ordered Hf0.5Zr0.5B2 in P6/mmm, (10-10) biaxial strain, ε = -1% by DFT-r2SCAN => average volume per atom 9.9 A^3/atom
ordered Sn2ZnS1.5Se1.5 in C2/m, P = 1.5 GPa by MACE-MPA-0 (machine-learned potential) => average volume per atom 23.3 A^3/atom